DFT results

transition-state theory on rev-vdW-DF2//r2SCAN+rVV10 predicts that bis(cyclopentadienyl)ruthenium adsorbed on a full inhibitor layer of butanal (bound by butanal → C4H8O*; 0.9 per nm²) on amorphous Si₃N₄ film surface with NH₂ and NH site densities of 4.3 and 4.3 nm⁻², respectively (slab cell with a surface area of 1.16 nm²) (remark: not checked against measurements; one patch of a glass that a learned potential made; the slab has a lower form; with estimated vibrations) has an activation energy for molecular desorption from the Arrhenius equation at 250 °C of 0.68 eV, a common logarithm of k_des in s⁻¹ for the molecularly adsorbed species leaving intact at 150 °C of 8.2, a common logarithm of k_des in s⁻¹ for the molecularly adsorbed species leaving intact at 250 °C of 9.7 and a common logarithm of k_des in s⁻¹ for the molecularly adsorbed species leaving intact at 350 °C of 10.8.

transition-state theory on rev-vdW-DF2//r2SCAN+rVV10 gives (1,3-cyclohexadiene)(p-cymene)ruthenium adsorbed on a full inhibitor layer of bis(dimethylamino)dimethylsilane (bound by SiMe2(NMe2)2 → SiC6H17N2* + ½ H2; 1.9 per nm²), less one molecule per cell, on clean Ru(0001) (slab cell with a surface area of 1.57 nm²) (remark: not checked against measurements; it binds more strongly between the inhibitors; rates may be too high at low temperature; with estimated vibrations) an activation energy for molecular desorption from the Arrhenius equation at 250 °C of 1.10 eV, a common logarithm of k_des in s⁻¹ for the molecularly adsorbed species leaving intact at 150 °C of 5.9, a common logarithm of k_des in s⁻¹ for the molecularly adsorbed species leaving intact at 250 °C of 8.4 and a common logarithm of k_des in s⁻¹ for the molecularly adsorbed species leaving intact at 350 °C of 10.1.

transition-state theory on ωB97M-V//r2SCAN+rVV10 predicts that MoO2Cl2 adsorbed on a full inhibitor layer of ethanol (bound by EtOH + OH* → C2H5O* + H2O; 3.4 per nm²), less one molecule per cell, on amorphous SiO2 with 4.1 OH per nm² (1.45 nm² cell) (remark: not checked against measurements; one patch of a glass that a learned potential made; the slab has a lower form; with estimated vibrations) has an activation energy for molecular desorption from the Arrhenius equation at 400 °C of 0.70 eV, a common logarithm of k_des in s⁻¹ for the molecularly adsorbed species leaving intact at 250 °C of 10.7, a common logarithm of k_des in s⁻¹ for the molecularly adsorbed species leaving intact at 400 °C of 12.2 and a common logarithm of k_des in s⁻¹ for the molecularly adsorbed species leaving intact at 550 °C of 13.1.

transition-state theory on r2SCAN+rVV10 predicts that H2O adsorbed on a full inhibitor layer of bis(dimethylamino)dimethylsilane (bound by SiMe2(NMe2)2 + H* → SiC4H12N* + C2H7N; 1.8 per nm²) on amorphous Al2O3 with 7.2 OH per nm² (1.11 nm² cell) (remark: this method missed its lab check on layers' densities and losses; one patch of a glass that a learned potential made; the slab has a lower form) has an activation energy for molecular desorption from the Arrhenius equation at 250 °C of 0.77 eV, a log10 of the prefactor of molecular desorption in s⁻¹ at 250 °C of 16.9, a common logarithm of k_des in s⁻¹ for the molecularly adsorbed species leaving intact at 150 °C of 7.7, a common logarithm of k_des in s⁻¹ for the molecularly adsorbed species leaving intact at 250 °C of 9.5, a common logarithm of k_des in s⁻¹ for the molecularly adsorbed species leaving intact at 350 °C of 10.7 and a common logarithm of k_des in s⁻¹ for the molecularly adsorbed species leaving intact at 450 °C of 11.5.

transition-state theory on r2SCAN+rVV10 gives WCl5 adsorbed on a full inhibitor layer of acetylacetone (enol) (bound by Hacac → C5H7O2* + ½ H2; 2.7 per nm²) on clean W(110) (slab cell with a surface area of 1.48 nm²) (remark: not checked against measurements; the adsorbed precursor is ionized, so this holds only at about one per cell; with estimated vibrations) an activation energy for molecular desorption from the Arrhenius equation at 400 °C of 0.94 eV, a log10 of the prefactor of molecular desorption in s⁻¹ at 400 °C of 17.0, a common logarithm of k_des in s⁻¹ for the molecularly adsorbed species leaving intact at 250 °C of 7.9, a common logarithm of k_des in s⁻¹ for the molecularly adsorbed species leaving intact at 400 °C of 10.0 and a common logarithm of k_des in s⁻¹ for the molecularly adsorbed species leaving intact at 550 °C of 11.2.